The point defect $\mathrm{Se_{O}}$ in monoclinic hafnium(IV) oxide in #14 (charge +1, spin 1/2, on the O site with 3 Hf at a mean 2.08 Å, about C1 symmetry, nucleus: Hf with 6 O at 2.04 to 2.27 Å and 1 Se at 2.52 Å, 2.52 Å from the atom with the most spin) was studied in PBEsol on HSE06 geometries (remark: this charge is never the stable one; the isotropic part lacks core polarization), where its isotropic ¹⁷⁷Hf hyperfine coupling a equals 25.1 MHz and its axial ¹⁷⁷Hf hyperfine coupling b (A∥ = a + 2b) equals 5.03 MHz.